Within r²SCAN, VIr2Pt6 (P-31m) is found to have a highest magnetic moment on any atom of 0.78 Bohr magnetons, a μ_0M of 0.00 T and a Fermi-level spin polarization magnitude of 4 %.
Sc2WAl3 (R-3m) was studied in r²SCAN (remark: the magnetic order is undecided), where its highest magnetic moment on any atom equals 0.23 Bohr magnetons, its μ_0M equals 0.00 T, its Fermi-level spin polarization magnitude equals 0.00 % and its energy of the lowest non-ferromagnetic order relative to the ferromagnetic state equals -3 meV per magnetic atom.
Y2MnV2Si3O12 (I4_1/acd, No. 142) was studied in r²SCAN+U, where its highest magnetic moment on any atom equals 4.42 Bohr magnetons, its μ_0M equals 0.00 T and its energy of the lowest non-ferromagnetic order relative to the ferromagnetic state equals -9.9 meV per magnetic atom.
Within r²SCAN+rVV10, barium superoxide (P6_3/mmc, No. 194) is found to have a highest magnetic moment on any atom of 0.41 Bohr magnetons, a μ_0M of 0.33 T, a Fermi-level spin polarization magnitude of 100 % and an energy of the lowest non-ferromagnetic order relative to the ferromagnetic state of 6 meV per magnetic atom.
Within r²SCAN, V3O (P4/nmm, No. 129) is found to have a highest magnetic moment on any atom of 1.68 Bohr magnetons, a μ_0M of 0.00 T and a Fermi-level spin polarization magnitude of 0.00 %.
Within r²SCAN, LiFe7Co16Sn7P (I4mm, No. 107) is found to have a highest magnetic moment on any atom of 3.15 Bohr magnetons, a μ_0M of 1.19 T, a Fermi-level spin polarization magnitude of 100 % and an energy of the lowest non-ferromagnetic order relative to the ferromagnetic state of 81 meV per magnetic atom.
LiMg4PdF12 (P2_12_12, No. 18) was studied in GGA-PBEsol (remark: the magnetic order is undecided), where its highest magnetic moment on any atom equals 0.59 Bohr magnetons, its μ_0M equals 0.06 T and its energy of the lowest non-ferromagnetic order relative to the ferromagnetic state equals 0.0 meV per magnetic atom.
Within r²SCAN, Ac2CuO4 (I4/mmm) is found to have a highest magnetic moment on any atom of 0.47 Bohr magnetons, a μ_0M of 0.00 T and an energy of the lowest non-ferromagnetic order relative to the ferromagnetic state of -37 meV per magnetic atom.
Within r²SCAN, V4O (P4/nmm, No. 129) is found to have a highest magnetic moment on any atom of 1.62 Bohr magnetons, a μ_0M of 0.00 T and a Fermi-level spin polarization magnitude of 0.00 %.
CaY2Co (Pnma, No. 62) was studied in r²SCAN, where its highest magnetic moment on any atom equals 1.26 Bohr magnetons, its μ_0M equals 0.00 T, its Fermi-level spin polarization magnitude equals 0.00 % and its energy of the lowest non-ferromagnetic order relative to the ferromagnetic state equals -52 meV per magnetic atom.
Within GGA-PBEsol, Hf3MnCu3Be2 (P-62m, No. 189) is found to have a highest magnetic moment on any atom of 2.49 Bohr magnetons, a μ_0M of 0.00 T, a Fermi-level spin polarization magnitude of 0.00 % and an energy of the lowest non-ferromagnetic order relative to the ferromagnetic state of -6 meV per magnetic atom.
Within r²SCAN, CrTa6O16 (Pm, No. 6) is found to have a highest magnetic moment on any atom of 2.88 Bohr magnetons, a μ_0M of 0.00 T and an energy of the lowest non-ferromagnetic order relative to the ferromagnetic state of -42 meV per magnetic atom.
Within r²SCAN, Y11ThTa3TcO28 (P1, No. 1) is found to have a highest magnetic moment on any atom of 1.72 Bohr magnetons, a μ_0M of 0.00 T and an energy of the lowest non-ferromagnetic order relative to the ferromagnetic state of -2 meV per magnetic atom.
NiPtO2 (R-3m, No. 166) was studied in r²SCAN, where its highest magnetic moment on any atom equals 1.11 Bohr magnetons, its μ_0M equals 0.28 T, its Fermi-level spin polarization magnitude equals 79 % and its energy of the lowest non-ferromagnetic order relative to the ferromagnetic state equals 25 meV per magnetic atom.
Within r²SCAN, GdAg4Ir3(SO4)8 (C2/m, No. 12) (remark: the magnetic order is undecided) is found to have a highest magnetic moment on any atom of 6.83 Bohr magnetons, a μ_0M of 0.13 T and an energy of the lowest non-ferromagnetic order relative to the ferromagnetic state of 0.0 meV per magnetic atom.
Al3VO6 (C2/c) was studied in r²SCAN+U, where its highest magnetic moment on any atom equals 1.56 Bohr magnetons, its μ_0M equals 0.00 T and its energy of the lowest non-ferromagnetic order relative to the ferromagnetic state equals -1 meV per magnetic atom.
Within r²SCAN, Al2VO5 (Cmcm, No. 63) is found to have a highest magnetic moment on any atom of 0.75 Bohr magnetons, a μ_0M of 0.00 T and an energy of the lowest non-ferromagnetic order relative to the ferromagnetic state of -10 meV per magnetic atom.
Within r²SCAN, MnHf3Ti7WO24 (P1, No. 1) (remark: the magnetic order is undecided) is found to have a highest magnetic moment on any atom of 4.16 Bohr magnetons and a μ_0M of 0.14 T.
CoNi2Rh2IrPt4 (P4mm) was studied in GGA-PBEsol (remark: the magnetic order is undecided), where its highest magnetic moment on any atom equals 1.92 Bohr magnetons, its μ_0M equals 0.00 T, its Fermi-level spin polarization magnitude equals 0.00 % and its energy of the lowest non-ferromagnetic order relative to the ferromagnetic state equals -2 meV per magnetic atom.
Mn4Rh6CuAuIn4 (P2_1, No. 4) was studied in r²SCAN, where its highest magnetic moment on any atom equals 4.05 Bohr magnetons, its μ_0M equals 0.85 T, its Fermi-level spin polarization magnitude equals 5 % and its energy of the lowest non-ferromagnetic order relative to the ferromagnetic state equals 5 meV per magnetic atom.
BaIrSi (P4/nmm) was studied in r²SCAN (remark: the magnetic order is undecided), where its highest magnetic moment on any atom equals 0.05 Bohr magnetons, its μ_0M equals 0.05 T and its Fermi-level spin polarization magnitude equals 51 %.
Within r²SCAN, Ca6Y4CoNi15GaSi3 (P-1) (remark: the magnetic order is undecided) is found to have a highest magnetic moment on any atom of 1.45 Bohr magnetons, a μ_0M of 0.00 T, a Fermi-level spin polarization magnitude of 0.00 % and an energy of the lowest non-ferromagnetic order relative to the ferromagnetic state of -3 meV per magnetic atom.
Within r²SCAN, Li17MnTiTa17O36 (Cm, No. 8) (remark: the magnetic order is undecided) is found to have a highest magnetic moment on any atom of 3.55 Bohr magnetons.
manganese(II) metasilicate (C2/c, No. 15) was studied in r²SCAN+U, where its highest magnetic moment on any atom equals 4.24 Bohr magnetons, its μ_0M equals 0.00 T and its energy of the lowest non-ferromagnetic order relative to the ferromagnetic state equals -13 meV per magnetic atom.
Within r²SCAN, NaTi6Ta4V3NS25 (P3, No. 143) (remark: the magnetic order is undecided) is found to have a highest magnetic moment on any atom of 1.85 Bohr magnetons, a μ_0M of 0.04 T and an energy of the lowest non-ferromagnetic order relative to the ferromagnetic state of -4 meV per magnetic atom.
Within r²SCAN+rVV10, Pb7LaGdTh7Cl48 (P1, No. 1) (remark: the magnetic order is undecided) is found to have a highest magnetic moment on any atom of 6.94 Bohr magnetons, a μ_0M of 0.04 T and an energy of the lowest non-ferromagnetic order relative to the ferromagnetic state of 0.0 meV per magnetic atom.
La7O8Te2 (I4mm, No. 107) was studied in r²SCAN+D4 (remark: the magnetic order is undecided), where its highest magnetic moment on any atom equals 0.05 Bohr magnetons, its μ_0M equals 0.02 T and its Fermi-level spin polarization magnitude equals 2 %.
Within r²SCAN, Fe2Pd7 (Fmmm) is found to have a highest magnetic moment on any atom of 3.54 Bohr magnetons, a μ_0M of 0.81 T, a Fermi-level spin polarization magnitude of 44 % and an energy of the lowest non-ferromagnetic order relative to the ferromagnetic state of 56 meV per magnetic atom.
GdTi14Ge16TaO48 (R3, No. 146) was studied in r²SCAN+U+rVV10 (remark: the magnetic order is undecided), where its highest magnetic moment on any atom equals 6.79 Bohr magnetons, its μ_0M equals 0.07 T and its energy of the lowest non-ferromagnetic order relative to the ferromagnetic state equals 0.0 meV per magnetic atom.
Within r²SCAN, NdRuO3 (Pnma) (remark: 4f moments left out) is found to have a highest magnetic moment on any atom of 0.57 Bohr magnetons, a μ_0M of 0.00 T and an energy of the lowest non-ferromagnetic order relative to the ferromagnetic state of -7.6 meV per magnetic atom.
Within r²SCAN+rVV10, GdCd7Zn8SbTe7Se8 (R3m, No. 160) (remark: the magnetic order is undecided) is found to have a highest magnetic moment on any atom of 7.01 Bohr magnetons, a μ_0M of 0.09 T and an energy of the lowest non-ferromagnetic order relative to the ferromagnetic state of 0.0 meV per magnetic atom.
Mn5Sc3Ti4O16 (P2, No. 3) was studied in r²SCAN, where its highest magnetic moment on any atom equals 4.10 Bohr magnetons, its μ_0M equals 0.43 T and its energy of the lowest non-ferromagnetic order relative to the ferromagnetic state equals -42 meV per magnetic atom.